When nickel in an interstitial position in t-ZrO2 is calculated with r2SCAN with HSE06 band edges (remark: further charges may be stable), the (4+/2+) charge transition level above the VBM is 1.69 eV, the (4+/2+) charge transition level below the CBM is 4.02 eV, the (2+/+) charge transition level above the VBM is 3.47 eV, the (2+/+) charge transition level below the CBM is 2.24 eV and the (+/0) charge transition level below the CBM is 1.40 eV.
When Ni on Nb's site in NbO(AsO4) in P4/n is calculated with r2SCAN with HSE06 band edges (remark: further charges may be stable), the zero-phonon line for hole capture in charge state -3 is 2.57 eV, the E_rel (h⁺ capture at q = -3) is 0.62 eV, the mean phonon energy Eph for capture of a hole by the -3 charge state is 76 meV, the HR factor S, lower limit (h⁺ capture, charge state -3) is 8.1, the classical barrier ΔEb for non-radiative hole capture in the -3 charge state is 1.53 eV and the emission maximum assuming radiative hole capture by a center of charge -3 is 1.95 eV.